Calculated properties

1. clean (110) surface of GaAs, reaction PH3(g) → PH2* + H* (dissociative adsorption; PH2 goes to the Ga atom and H to the As atom) at two bonded surface atoms (bare Ga and bare As), 1.35 nm² supercell: r²SCAN+rVV10 transition-state Bader charge of the reacting As atom -0.61 e, transition-state Bader charge of the reacting Ga atom 0.75 e, transition-state Bader charge of the reacting P atom 0.81 e, transition-state Bader charge of the reacting H atom 0.02 e